SiO2/Si(001) (model 3), Si atom (bonded to 3 Si at 2.38 to 2.40 Å; 0.0 Å from the defect's centre; 0.6 Å into the Si from the interface) at a Si dangling bond (backed by three Si) (charge -1; 0.6 Å into the Si from the interface) in a stack | HSE06 ΔSCF (remark: atoms' shifts narrowly missed their lab check; one small model of the interface; the frozen core made Si's shifts 12% too large in test molecules) | Si 2p binding energy shift with respect to the average in the interior of defect-free silicon -1.42 eV